Computed values

According to PBEsol, the (100) face of Cs$_{2}$GeCl$_{5}$Br (#107) (3.7 Å thin film) has a valence band maximum below the vacuum level of 6.54 eV. At the TM level, the (100) surface of B5As3Sb2 (C2) (11.7 Å film) shows a valence band maximum below the vacuum level of 5.27 eV. According to r2SCAN, the (11-20) face of mercury zinc telluride (Hg$_{2}$Zn$_{3}$Te$_{5}$) (#160) (8.8 Å thin film) has a valence band maximum below the vacuum level of 5.34 eV. At the rVV10+SOC level, a sheet of UO$_{2}$F$_{2}$ shows a valence band maximum below the vacuum level of 8.96 eV. At the r2SCAN+rVV10 level, the (100) face of ZnLaPO (#129) (6.0 Å thin film) shows a valence band maximum below the vacuum level of 3.89 eV. At the HSE06 level, the (010) face of strontium scandium copper telluride (SrScCuTe$_{3}$) (#11) (10.5 Å thin film) shows a valence band maximum below the vacuum level of 5.07 eV. At the HISS level, the (010) face of SrTeO$_{4}$ (#13) (18.1 Å thin film) shows a valence band maximum below the vacuum level of 7.32 eV. At the TM level, a sheet of InSrBF$_{6}$ (#1) (1L) (remark: doubtful) shows a valence band maximum below the vacuum level of 7.03 eV. According to r2SCAN+D3(BJ), the (11-20) face of cesium iridium sulfide (CsIrS2) (P6_3/mmc) (9.4 Å film) has a valence band maximum below the vacuum level of 2.97 eV. At the rev-vdW-DF2 level, a (001) film of magnesium zirconium nitride (MgZrN$_{2}$) (~11 Å thick ({11-20} of the parent hexagonal lattice)) shows a valence band maximum below the vacuum level of 3.90 eV. According to r2SCAN, the (110) face of AgAsO$_{3}$ (#12) (16.3 Å thin film) has a valence band maximum below the vacuum level of 6.29 eV. According to r2SCAN, the (010) face of CdGePAs (#9) (4.1 Å thin film) has a valence band maximum below the vacuum level of 5.64 eV. According to PBEsol, the (010) surface of NaO (Immm) (9.7 Å film) has a valence band maximum below the vacuum level of 3.69 eV. At the r2SCAN+rVV10 level, the (101) face of intermetallic BaCaPb (#129) (4.4 Å thin film) shows a valence band maximum below the vacuum level of 2.47 eV. At the LDA level, the (001) face of bismuth gallium oxide (Bi$_{3}$GaO$_{6}$) (#14) (12.2 Å thin film) (remark: doubtful: the cells may differ in a second way, such as a distortion that only some of them made, so their differences needn't come from the stated change) shows a valence band maximum below the vacuum level of 4.78 eV. According to r2SCAN+D4, a (11-20) film of In$_{4}$P$_{3}$As (thickness ≈ 10 Å, indexed as {110} in the underlying cubic cell, Sb substituted for the outermost As) has a valence band maximum below the vacuum level of 5.22 eV. According to r2SCAN+D3(BJ), a sheet of ZnPbSeTe (#156) (2-layer stack) (remark: doubtful) has a valence band maximum below the vacuum level of 5.62 eV. According to PBEsol, a sheet of LaFI2 has a valence band maximum below the vacuum level of 6.41 eV. At the rev-vdW-DF2 level, a sheet of ruthenium selenide (RuSe$_{2}$) (#12) (1L) shows a valence band maximum below the vacuum level of 5.02 eV. According to N12-SX, the (010) face of cesium beryllium bromide (CsBeBr$_{3}$) (#36) (21.4 Å thin film) (remark: doubtful: the cells may differ in a second way, such as a distortion that only some of them made, so their differences needn't come from the stated change) has a valence band maximum below the vacuum level of 7.04 eV. According to PBEsol, the (100) face of Cu$_{2}$SiTe$_{3}$ (#44) (4.2 Å thin film) has a valence band maximum below the vacuum level of 4.60 eV. According to HSE06, the (100) surface of In3Al2PAs4 (Imm2) (4.1 Å film) has a valence band maximum below the vacuum level of 5.70 eV. According to PBEsol, the (11-20) face of magnesium zinc phosphide (MgZn$_{2}$P$_{2}$) (#164) (5.9 Å thin film) has a valence band maximum below the vacuum level of 4.92 eV. At the HSE06 level, the (11-20) face of intermetallic SrAgBi (#166) (10.0 Å thin film) shows a valence band maximum below the vacuum level of 3.71 eV. According to OFR2, a sheet of ScInS3 has a valence band maximum below the vacuum level of 6.41 eV. At the LDA level, a sheet of Si$_{2}$Se shows a valence band maximum below the vacuum level of 4.90 eV. According to PBEsol, the (010) face of rubidium silver chloride (RbAg$_{2}$Cl$_{3}$) (#71) (8.2 Å thin film) has a valence band maximum below the vacuum level of 5.61 eV. At the HSE06 level, the (11-20) face of gallium aluminum nitride (Ga$_{3}$AlN$_{4}$) (#160) (7.9 Å thin film) shows a valence band maximum below the vacuum level of 6.32 eV. At the r2SCAN level, a (11-20) film of magnesium tin arsenide (MgSn$_{2}$As$_{2}$) (ca. 8 Å thick, in the ordered crystal's own setting, outermost Sn sites occupied by Pb) shows a valence band maximum below the vacuum level of 4.52 eV. According to r2SCAN, the (101) face of iron indium sulfide (FeIn$_{2}$S$_{4}$) (#121) (4.9 Å thin film) has a valence band maximum below the vacuum level of 5.22 eV. At the WC level, the (100) surface of Ti3Pt3Ge2Si (Imm2) (8.3 Å film) shows a valence band maximum below the vacuum level of 4.04 eV. At the r2SCAN+rVV10 level, the (010) face of strontium silver chromium telluride (SrAgCrTe$_{3}$) (#11) (8.4 Å thin film) shows a valence band maximum below the vacuum level of 4.57 eV.